## InGaZnO₄ in the amorphous phase, In atom (neighbours O at 2.09, 2.12, 2.13, 2.18 and 2.27 Å; nearest metal Ga at 3.06 Å; 4.82 Å from the defect) at an O vacancy (charge +1; the missing O was bonded to 3 In and 1 Zn; nearest metals In at 1.8 Å, Zn at 1.9 Å, In at 2.5 Å, In at 2.6 Å and Ga at 3.5 Å)
HSE06 on r2SCAN geometries results
remark: not checked against measurements; a learned potential made the glass; this method's Ga and In couplings were 30 to 70% too small in two measured radicals; the isotropic part lacks core polarization; this form is never the stable one in HSE06
¹¹⁵In isotropic hyperfine coupling constant: 40.8 MHz
principal ¹¹⁵In hyperfine coupling constant of least magnitude: 39.3 MHz
¹¹⁵In hyperfine coupling tensor principal component (intermediate in magnitude): 39.5 MHz
largest-magnitude principal value of the ¹¹⁵In hyperfine tensor: 43.5 MHz

## amorphous In-Ga-Zn oxide (In:Ga:Zn = 3:2:1), In atom (neighbours O at 2.06, 2.10, 2.12, 2.18, 2.28 and 2.43 Å; nearest metal Ga at 3.15 Å; 4.6 Å from the defect) at an O vacancy (charge +1; the missing O was bonded to 1 In and 2 Ga; nearest metals In at 2.1 Å, Ga at 2.2 Å, Ga at 2.4 Å, Ga at 3.2 Å and In at 3.8 Å)
HSE06 on r2SCAN geometries results
remark: not checked against measurements; a learned potential made the glass; this method's Ga and In couplings were 30 to 70% too small in two measured radicals; the isotropic part lacks core polarization; this form is never the stable one in HSE06
¹¹⁵In isotropic hyperfine coupling constant: 52.2 MHz
principal ¹¹⁵In hyperfine coupling constant of least magnitude: 50.2 MHz
¹¹⁵In hyperfine coupling tensor principal component (intermediate in magnitude): 50.5 MHz
largest-magnitude principal value of the ¹¹⁵In hyperfine tensor: 55.9 MHz

## amorphous indium gallium zinc oxide with an atomic ratio of In:Ga:Zn = 2:1:1, In atom (neighbours O at 1.99, 2.06, 2.10 and 2.24 Å; nearest metal Ga at 3.15 Å; 2.25 Å from the defect) at an O vacancy (charge +1; the missing O was bonded to 1 In, 1 Ga and 1 Zn; nearest metals Ga at 1.8 Å, In at 2.3 Å, Zn at 2.6 Å, Ga at 3.4 Å and Zn at 3.5 Å)
LAK on r2SCAN geometries results
remark: not checked against measurements; a learned potential made the glass; it may ionize in a larger cell; the isotropic part lacks core polarization; this form is never the stable one in HSE06
¹¹⁵In isotropic hyperfine coupling constant: 405 MHz
principal ¹¹⁵In hyperfine coupling constant of least magnitude: 377 MHz
¹¹⁵In hyperfine coupling tensor principal component (intermediate in magnitude): 382 MHz
largest-magnitude principal value of the ¹¹⁵In hyperfine tensor: 457 MHz

## amorphous indium gallium zinc oxide with an atomic ratio of In:Ga:Zn = 1:2:1, In atom (neighbours O at 2.06, 2.14, 2.15, 2.18, 2.27 and 2.43 Å; nearest metal Zn at 3.11 Å; 4.31 Å from the defect) at an O vacancy (charge +1; the missing O was bonded to 3 Ga; nearest metals Ga at 1.7 Å, Ga at 2.7 Å, Ga at 3.2 Å, Zn at 3.3 Å and Zn at 3.4 Å)
HSE06 on r2SCAN geometries results
remark: not checked against measurements; a learned potential made the glass; this method's Ga and In couplings were 30 to 70% too small in two measured radicals; the isotropic part lacks core polarization; this form is never the stable one in HSE06
¹¹⁵In isotropic hyperfine coupling constant: 65.3 MHz
principal ¹¹⁵In hyperfine coupling constant of least magnitude: 64.4 MHz
¹¹⁵In hyperfine coupling tensor principal component (intermediate in magnitude): 65.1 MHz
largest-magnitude principal value of the ¹¹⁵In hyperfine tensor: 66.3 MHz

## amorphous In-Zn mixed oxide with a molar In-to-Zn ratio of 5:1, In atom (neighbours O at 2.01, 2.10, 2.18, 2.22 and 2.22 Å; nearest metal Zn at 2.99 Å; 5.12 Å from the defect) at an O vacancy (charge +1; the missing O was bonded to 3 In; nearest metals In at 2.3 Å, In at 2.4 Å, In at 2.8 Å, In at 3.0 Å and In at 3.2 Å)
HSE06 on r2SCAN geometries results
remark: not checked against measurements; a learned potential made the glass; it may ionize in a larger cell; this method's Ga and In couplings were 30 to 70% too small in two measured radicals; the isotropic part lacks core polarization; this form is never the stable one in HSE06
¹¹⁵In isotropic hyperfine coupling constant: 97.0 MHz
principal ¹¹⁵In hyperfine coupling constant of least magnitude: 96.0 MHz
¹¹⁵In hyperfine coupling tensor principal component (intermediate in magnitude): 96.0 MHz
largest-magnitude principal value of the ¹¹⁵In hyperfine tensor: 100 MHz

## amorphous indium gallium zinc oxide with an atomic ratio of In:Ga:Zn = 4:2:3, In atom (neighbours O at 2.09, 2.11, 2.16, 2.18 and 2.20 Å; nearest metal In at 3.22 Å; 4.87 Å from the defect) at an O vacancy (charge +1; the missing O was bonded to 3 In; nearest metals In at 1.9 Å, In at 2.2 Å, In at 2.3 Å, Ga at 3.0 Å and Zn at 3.1 Å)
r2SCAN results
remark: not checked against measurements; a learned potential made the glass; it may ionize in a larger cell; this method's Ga and In couplings were 30 to 70% too small in two measured radicals; the isotropic part lacks core polarization; this form is never the stable one in HSE06
¹¹⁵In isotropic hyperfine coupling constant: 129 MHz
principal ¹¹⁵In hyperfine coupling constant of least magnitude: 125 MHz
¹¹⁵In hyperfine coupling tensor principal component (intermediate in magnitude): 126 MHz
largest-magnitude principal value of the ¹¹⁵In hyperfine tensor: 136 MHz

## amorphous In-Ga-Zn oxide (In:Ga:Zn = 2:1:2), In atom (neighbours O at 2.04, 2.04, 2.13, 2.15 and 2.59 Å; nearest metal In at 3.12 Å; 3.61 Å from the defect) at an O vacancy holding one H (charge 0; as H on metal; the missing O was bonded to 2 In and 1 Zn; nearest metals Zn at 1.8 Å, In at 2.1 Å, In at 2.4 Å, Zn at 2.9 Å and Ga at 3.6 Å)
HSE06 on r2SCAN geometries results
remark: not checked against measurements; a learned potential made the glass; this method's Ga and In couplings were 30 to 70% too small in two measured radicals; the isotropic part lacks core polarization; this form is never the stable one in HSE06
¹¹⁵In isotropic hyperfine coupling constant: -23.3 MHz
principal ¹¹⁵In hyperfine coupling constant of least magnitude: -21.4 MHz
¹¹⁵In hyperfine coupling tensor principal component (intermediate in magnitude): -24.1 MHz
largest-magnitude principal value of the ¹¹⁵In hyperfine tensor: -24.5 MHz

## amorphous In-Zn mixed oxide with a molar In-to-Zn ratio of 1:2, In atom (neighbours O at 2.13, 2.13, 2.14, 2.23, 2.24 and 2.35 Å; nearest metal Zn at 2.98 Å; 3.66 Å from the defect) at interstitial H (charge 0; as H on metal; nearest metals Zn at 1.7 Å, Zn at 1.8 Å, In at 2.8 Å, Zn at 2.9 Å and Zn at 3.3 Å)
LAK on r2SCAN geometries results
remark: a learned potential made the glass; the structure isn't a minimum in HSE06; the isotropic part lacks core polarization; this form is never the stable one in HSE06
¹¹⁵In isotropic hyperfine coupling constant: -66.1 MHz
principal ¹¹⁵In hyperfine coupling constant of least magnitude: -65.5 MHz
¹¹⁵In hyperfine coupling tensor principal component (intermediate in magnitude): -66.0 MHz
largest-magnitude principal value of the ¹¹⁵In hyperfine tensor: -66.8 MHz